Calculated properties

| Formula | Case | Theory | Remark | Ga 1s XPS binding energy shift (initial-state approximation) referenced to the mean of all Ga sites in the defect-free film [eV] | Defect-induced initial-state shift in the Ga 1s binding energy of the same atom [eV] |
|---|---|---|---|---|---|
| a-InGaZnO₄ (low density, 5.53 g/cc) | Ga atom (bonded to 4 O; 3.92 Å from the defect) at an O vacancy (charge 0; the missing O was bonded to 1 Ga and 3 Zn; nearest metals Zn at 1.7 Å, Ga at 1.8 Å, Zn at 2.2 Å, Zn at 3.3 Å and Zn at 3.5 Å) | DFT-r2SCAN | not checked against measurements; a learned potential made the glass; with the core hole its sign may differ | -0.06 | -0.09 |